Calculated properties

[r²SCAN] ErS2 (space group I4/mmm) (remark: 4f levels left out): calculated band gap = 0.00 eV